1. Sn3As2SeS5 (P1), +0.5% biaxial strain in the (010) plane: PET-OMAD-S (machine-learned potential) (remark: without LO-TO splitting) highest optical phonon frequency at Γ 341 cm-1
2. NiCu2Sn2 (P-6m2), +2.4% [1-100]/[0001] shear strain: DFT-PBEsol (remark: without LO-TO splitting) highest optical phonon frequency at Γ 248 cm-1